Simulation summary

Formula; Symmetry; System; Method; Remark; Result
ordered CrSe₁.₅S₀.₅; Cm, #8; -; rVV10; doubtful; bulk modulus B 40 GPa
K₂TlAsCl₆; R3, #146; (112̄0) in-plane biaxial strain of +1.6%; DFT-HSE06; -; minimum optical phonon frequency ω_min at the Γ point (imaginary modes negative) 20.70 cm⁻¹
Ba₂HgO₂Br₂; C2/m, #12; ε = +2.4% along [001], all other strain components zero; r2SCAN+D4; -; "minimum optical phonon frequency ω_min at the Γ point (imaginary modes negative) 60.16 cm⁻¹; mean electronic dielectric constant ε∞ 3.598; directionally averaged long-wavelength refractive index 1.897"
Ag4Sn2SeS3Te2; P1; -; DFT-PBEsol; -; bulk modulus B 52 GPa
Cu2In; Cmcm; +0.5% biaxial strain in the (001) plane; DFT-HSE06; -; atomic volume 15 A^3/atom
Mg2LiGaS4; I-42m; -; PET-MAD-S 1.6 (machine-learned potential); -; "isotropic shear modulus μ (Hill approximation) 20.90 GPa; Young's modulus (Voigt–Reuss–Hill average) 55.15 GPa; C11 66.79 GPa; C12 39.06 GPa; C13 44.79 GPa; C33 67.75 GPa"
HfZrSnSe₆; P312, #149; -; r2SCAN+D3(BJ); -; heat of formation -1.1 eV per atom
Pt₂CuZn; Fm3̄m, #225; -; LDA (VWN); -; "electronic density of states near the Fermi level (within about 0.2 eV) 0.172 states/eV per atom; average band velocity magnitude at EF 9.906 10⁵ m/s"
Au₃NbS₃Te; R3m, #160; -; DFT-HSE06; -; frequency of the highest optical mode at Γ in the computed cell 393.5 cm⁻¹
CoPt₄; I4/mmm, #139; -; DFT-r2SCAN; -; "electronic density of states near the Fermi level (within about 0.4 eV) 1.108 states/eV per atom; spin polarisation near the Fermi level -23.39 %; largest local magnetic moment (spin contribution) 2.245 μB"
HgZn3STe3; P3m1; -; Stillinger-Weber (force field); -; "isotropic shear modulus μ (Hill approximation) 22.00 GPa; Young's modulus (Voigt–Reuss–Hill average) 59.18 GPa; C11 95.03 GPa; C12 52.06 GPa; C13 45.01 GPa; C33 97.51 GPa"
SO3; P21/c; +3% biaxial strain in the (010) plane, other dimensions held; PBE0-1/3; -; computed band gap 9.3 eV
AcAg₂BSeS₃; P1, #1; -; SevenNet-0 (machine-learned potential); -; "isotropic shear modulus μ (Hill approximation) 18.81 GPa; Young's modulus (Voigt–Reuss–Hill average) 50.64 GPa; frequency of the highest optical mode at Γ in the computed cell 543.0 cm⁻¹; enthalpy of mixing ΔH_mix from the I222 end members AcAg₂BS₄ and AcAg₂BSe₄ 1.629 meV/atom; polycrystalline Poisson's ratio ν (Hill average) 0.346; speed of sound (longitudinal, polycrystalline) 3.590 km/s"
In₄BP₂As₃; R3m, #160; -; DFT-r2SCAN; -; heat of formation -0.1 eV per atom
Ga₃Sb₂As; P1̄, #2; -; PET-OMAD-S (machine-learned potential); -; atomic volume 27 A^3/atom
CuAu₂Zn; P4/mmm, #123; -; DFT-PBEsol; -; bulk modulus B 158 GPa